Calculations on a sheet of GeGaSbSe (#156) (2-layer) with rVV10 (remark: doubtful: the gap is so narrow that the bands may be inverted) yield an electron effective mass of 0.11 m_0.
Calculations on Ir2IBr5 (P1) with r2SCAN+rVV10 yield an electron effective mass of 0.97 m_0.
Calculations on Au₂ZnSiSe₄ (#31) with PBEsol yield an electron effective mass of 0.24 m_0.
Calculations on RbSe₃ (#2) with r²SCAN yield an electron effective mass of 1.12 m_0.
With r2SCAN+D4, we obtain for a sheet of InGa3Se4 (P2/m) (2 layers) an electron effective mass of 0.16 m_0.
With LDA, we obtain for a sheet of Sn2Pt2SSe7 (Cm) (2 layers) an electron effective mass of 0.69 m_0.
With mBJ, we obtain for Pb₂Mg₂As₂O₈ClF (#5) an electron effective mass of 1.68 m_0.
With PBEsol, we obtain for Zn₂SiGeP₃Sb (#1) (remark: doubtful) an electron effective mass of 0.35 m_0.
With r²SCAN, we obtain for PbTi₂O₅ (#59) (remark: doubtful) an electron effective mass of 1.48 m_0.
With LAK, we obtain for FrAt (#221) an electron effective mass of 0.20 m_0.
Calculations on CdHg₂S₃ (#9) with HLE16 yield an electron effective mass of 0.15 m_0.
Calculations on HgAlGaTe₂Se₂ (#1) with HSE06 yield an electron effective mass of 0.16 m_0.